Calculations on the (10-14) surface of Ra2P [R-3m] with r2SCAN+D4 yield a work function of 2.22 eV. Calculations on the (01-11) face of Cu2HfAs2 [P-3m1] with DFT-r2SCAN yield a work function of 4.29 eV. Calculations on the (100) face of MoZr4Ge3 [I4/mcm] with DFT-r2SCAN yield a work function of 3.77 eV. Calculations on the (001) face of Hf2ScGe3 [Pnma] with DFT-r2SCAN yield a work function of 3.86 eV. Calculations on the (310) surface of Y2CrB6 [Pbam] with DFT-r2SCAN yield a work function of 3.87 eV. With DFT-r2SCAN, we obtain for the (130) face of HfY4N5 [I4] a work function of 1.74 eV. With DFT-r2SCAN, we obtain for the (001) face of HfScCN [P4/nmm] a work function of 3.07 eV. Calculations on the (11-20) face of Pt2Co3La [P6/mmm] with DFT-r2SCAN yield a work function of 3.71 eV. With DFT-r2SCAN, we obtain for the (116) face of Ni2AcAs2 [I4/mmm] (ISPIN = 1) a work function of 3.56 eV. Calculations on the (001) surface of Ti2GaAl4Ge [C2/m] with DFT-PBEsol yield a work function of 4.40 eV. Calculations on the (0001) face of Ti3N2S [P63/mmc] with DFT-r2SCAN yield a work function of 5.26 eV. Calculations on the (0001) face of Au2Zr3N2 [R-3m] with DFT-r2SCAN yield a work function of 3.72 eV. Calculations on the (111) surface of Hf2ReIr [Fm-3m] with DFT-r2SCAN yield a work function of 3.90 eV. With DFT-r2SCAN, we obtain for the (010) face of Ir4TaGe [C222] a work function of 4.66 eV. Calculations on the (0001) face of Ti6Hg3N4 [P63/mmc] with DFT-r2SCAN yield a work function of 4.57 eV. Calculations on the (10-17) face of Co3Fe4 [R-3m] with DFT-r2SCAN yield a work function of 4.86 eV.